First-principles data

Ni substituting for Co in CoPdCuSn (P3m1) (1 in 9) was studied in GGA-PBEsol, where its DOS near E_F (about ±0.4 eV) equals 0.945 states/eV per atom.

Within MS-B86bl, the Se_S defect (site 2 of 7) in TiSn3S7Te (#156) (substitution level 1/21) (remark: doubtful: it includes the strain energy of another functional's geometry) is found to have an energy of substitution of 0.07 eV.

Within HSE, Ga substituting for Ge in GeSi4C4Sn (Cm) (1 in 5) is found to have a DOS near E_F (about ±0.4 eV) of 0.076 states/eV per atom.

Within GGA-PBEsol, In substituting for Sn in IrSn2 (Fm-3m) (1 in 16) is found to have an energy of substitution of 0.18 eV.

The (11-20) surface of AuCu2InSn4 (#164) (10.8 Å thick layer) was studied in GGA-PBEsol, where its surface energy equals 0.69 J/m2.

Within MS1, the Ir_W⁰ defect in NbWIr2 (#47) (32-atom host supercell) is found to have a DOS near E_F (about ±0.4 eV) of 0.660 states/eV per atom.

The (010) surface of laurionite-type HPbOI (6.3 Å thick layer) was studied in r2SCAN+rVV10, where its ionization potential (IP) equals 5.69 eV.

Mg substituting for In (site 3 of 4) in In4Sn3O12 (P1) (1 in 8) was studied in GGA-PBEsol, where its net spin magnetization integrated over the cell equals 1 μ_B and its max. atomic spin moment m_s equals 0.137 μ_B.

Within HSE, the (11-20) surface of Ga3AlP3Sb (R3m) (4.0 Å film) is found to have a computed bandgap of 2.47 eV.

Within DFT-LDA, the (001) surface of MnGaSi (#139) (9.2 Å thick layer) is found to have a computed bandgap of 0.00 eV.

The (100) surface of MgMnSi (#129) (5.7 Å thick layer) was studied in HSEsol, where its DOS near E_F (about ±0.2 eV) equals 0.307 states/eV per atom and its spin polarization near the Fermi level equals 10.72 %.

Within GGA-PBEsol, Nb4W3 (#166) (remark: without LO-TO splitting) is found to have a maximum zone-center phonon frequency (no LO-TO splitting) of 247 1/cm.

Within rMS-RPBEl, Sc2Pd2Sn (#166) is found to have a DOS near E_F (about ±0.2 eV) of 0.229 states/eV per atom.

The (110) surface of ScHfRhCo (F-43m) (6.7 Å film) was studied in HISS, where its computed bandgap equals 0.00 eV.

Within GGA-PBEsol, the (100) surface of HfZrCN (I-4m2) (9.2 Å film) is found to have a DOS near E_F (about ±0.2 eV) of 0.178 states/eV per atom.

Within HSE, the (100) surface of Ba2InO3Br (P4/nmm) (6.4 Å film) is found to have a mean nearest-neighbour distance of 2.421 Å, a geometric slab thickness excluding atomic radii of 4.542 Å and a shortest interatomic distance d_min of 2.074 Å.

Within PET-OMat-S (machine-learned potential), the (010) surface of barium calcium tungstate (#12) (8.8 Å thick layer) is found to have a surface energy of 0.97 J/m2.

The (010) surface of VMo (#59) (13.0 Å thick layer) was studied in HISS, where its work function equals 4.82 eV.

Within SOGGA11, S substituting for O (site 1 of 3) in CuB2SnO6 (P-1) (1 in 18) is found to have a net spin magnetization integrated over the cell of 3 μ_B and a max. atomic spin moment m_s of 0.667 μ_B.

Within r²SCAN, Nb3CrAl2C2 (#156) is found to have a cell length a of 3.056 Å and a lattice parameter c of 13.54 Å.

The Mn_Ti defect (site 2 of 2) in D024 TiPd3 (#194) (substitution level 1/12) was studied in r²SCAN, where its DOS near E_F (about ±0.4 eV) equals 0.249 states/eV per atom, its spin polarization near the Fermi level equals 4.35 %, its net spin magnetization integrated over the cell equals 4.986 μ_B and its max. atomic spin moment m_s equals 4.402 μ_B.

Within DFT-LDA, Ta3Ir (#223) is found to have a DOS near E_F (about ±0.4 eV) of 0.592 states/eV per atom.

Within GGA-PBEsol, the As_S defect in NaScS2 (#166) (substitution level 1/14) (remark: doubtful: the moment doesn't fit the electron count, so bands are partly filled on this k-mesh) is found to have a net spin magnetization integrated over the cell of 0.556 μ_B and a max. atomic spin moment m_s of 0.192 μ_B.

Within r²SCAN, the Cl_Te defect (site 3 of 7) in Cd2Hg3Zn2Te7 (#8) (substitution level 1/21) is found to have a cell length a of 8.012 Å, a b-axis length of 4.629 Å, a lattice parameter c of 25.97 Å, a doped-site bond distance d_avg, averaged over the 4 nearest neighbours of 3.344 Å and a ΔV/V (per-atom volumes) of 2.473 %.

The Ti_Zr defect in ZrTaCo4 (#216) (substitution level 1/4) was studied in PBEsol+DMFT, where its long-time d-shell moment in the paramagnet (maximum over sites) equals 0.311 μ_B and its largest instantaneous d-shell moment m_inst equals 1.628 μ_B.

Within r2SCAN+D3(BJ), As substituting for Se in NbSeI3 (C2/c) (1 in 8) is found to have a cell length a of 7.195 Å, a b-axis length of 14.00 Å, a lattice parameter c of 13.76 Å, a doped-site bond distance d_avg, averaged over the 3 nearest neighbours of 2.533 Å and a ΔV/V (per-atom volumes) of 0.600 %.

Within r²SCAN, the (101) surface of Zr4CoPd (#124) (4.1 Å thick layer) is found to have a mean nearest-neighbour distance of 2.524 Å, a geometric slab thickness excluding atomic radii of 2.587 Å and a shortest interatomic distance d_min of 2.335 Å.

Within mBEEF, TbIr2Ge2 (#129) is found to have a computed bandgap of 0.00 eV.

Within GGA-PBEsol, NbAu2 (#65) is found to have a bulk elastic modulus of 208 GPa.

Within GGA-PBEsol, the Ti_Sc defect (site 3 of 4) in Y2Sc4O9 (#8) (substitution level 1/8) is found to have a computed largest gap near E_F of 3.066 eV and a computed energy separation between the highest filled and lowest empty states of 0.135 eV.

The Ca_Cd⁰ defect in CaH2CdO2Cl2 (#156) (32-atom host supercell, chemical potentials taken from the elemental phases) was studied in HSE, where its formation energy equals -4.25 eV.

Within GGA-PBEsol, a slab model of the (101) surface of Zr2TiZn3 (~12 Å thick ({310} of the parent cubic lattice)) is found to have a cell length a of 3.215 Å, a b-axis length of 10.29 Å, a mean nearest-neighbour distance of 2.751 Å and a thickness d from the bottommost to the topmost atom of 11.60 Å.